Calculated properties

Compound  Symmetry  Theory  Theoretical density [g/cm3]  Mean nearest-neighbour (NN) spacing [Å]  Cell length a [Å]  Lattice constant c [Å]  d_avg (In site to first-shell neighbours) [Å]
ordered CaIn0.8Al0.2  P4/mmm  r2SCAN meta-GGA  4.104  3.293  3.812  19.12  3.455